When a Si vacancy with N in place of C beside it near the interface of nitrided SiO2 on the polar faces of 4H-SiC (3.2 Å inside 4H-SiC at interface 1 with nitrided SiO₂ (Si face, (0001))) is calculated with HSE06 (remark: one site in one model), the net magnetic moment (spin only) in charge state +1 is 0.00 μB.

When H-adatom-decorated Mn_Mo in isolated 1L 2H-MoSe₂ is calculated with HSE06 (remark: the same atoms are lower as another defect; may be a broken-symmetry spin state; such sites, shapes and spins missed their lab check), the N_↑ − N_↓ (q = +1) is 1 μB, the N_↑ − N_↓ (q = 0) is 2 μB, the N_↑ − N_↓ (q = -1) is 3 μB and the N_↑ − N_↓ (q = -2) is 4 μB.

We ran HSE06-D3(BJ) on r²SCAN+rVV10 geometries on h-BN monolayer (free-standing) with a four-atom hole from one N and its three neighbours, 6 rim atoms swapped for O, plus one S atom (where it comes down on the surface) and found that its total spin magnetic moment is 2 μB and its calculated E_gap(Γ) for a sheet supercell of 68 atoms is 2.28 eV.

We ran HSE06 on an Al vacancy near the interface of SiO₂ on polar Al₀.₂₅Ga₀.₇₅N surfaces (d = 5.9 Å from interface 1 on the Al₀.₂₅Ga₀.₇₅N side, metal-polar Al₀.₂₅Ga₀.₇₅N (0001) contacting SiO₂, 4×N coordination) (remark: one site in one model) and found that its net magnetic moment (spin only) in charge state -1 is 2 μB, its nearest N–N spacing across the vacancy for q = -1 is 3.49 angstrom and its peak single-atom spin from Hirshfeld population analysis, on N, in the -1 charge state is 0.75 μB.

We ran HSE06 on F interstitial near the amorphous HfO₂/amorphous InGaZn₄O₇ interface (host a-HfO₂, depth from interface 1: 1.9 Å, bonded neighbors: 3 Hf at q = +1, 4 Hf at q = -1) (remark: one site in one model; the defect moves or rebonds away from this site) and found that its net magnetic moment (spin only) in charge state +1 is 0.00 μB, its minimum bond length at the F atom (F–Hf bond), charge state +1 is 2.127 angstrom and its IAO atomic charge of F for the defect in charge state +1 is -0.47 e.

We ran HSE06 on N replacing O near the interface between an Al₂O₃ overlayer and Al₀.₂₅Ga₀.₇₅N(0001) (z = 0.7 Å into the a-Al₂O₃ from interface 1, Al₀.₂₅Ga₀.₇₅N Ga face (0001) against amorphous Al₂O₃, coordinated by 2 Al and 1 Ga) (remark: one site in one model) and found that its net magnetic moment (spin only) in charge state +2 is 1 μB, its d_min of the N atom (bond to N, q = +2) is 1.393 angstrom, its IAO atomic charge of N for the defect in charge state +2 is -0.39 e and its peak single-atom spin from Hirshfeld population analysis, on N, in the +2 charge state is 0.53 μB.

When interstitial hydrogen close to the interface between pseudomorphic Al₀.₅Ga₀.₅N and GaN(0001) (distance 6.3 Å into the Al₀.₅Ga₀.₅N from interface 1, Ga-face GaN(0001) against Al₀.₅Ga₀.₅N, bonding: 1 Ga + 1 N at q = +1, 2 Al + 1 Ga at q = -1) is calculated with HSE06 (remark: one site in one model), the net magnetic moment (spin only) in charge state +1 is 0.00 μB, the minimum bond length at the H atom (H–N bond), charge state +1 is 1.006 angstrom and the IAO atomic charge of H for the defect in charge state +1 is 0.24 e.

When an O vacancy whose neighbors include 2 N in place of 2 O, near the interface of a-SiO₂ on a-InGaZnO₄ (at a depth of 3.3 Å in amorphous InGaZnO₄ from interface 1) is calculated with HSE06 (remark: one site in one model), the net magnetic moment (spin only) in charge state +2 is 0.00 μB.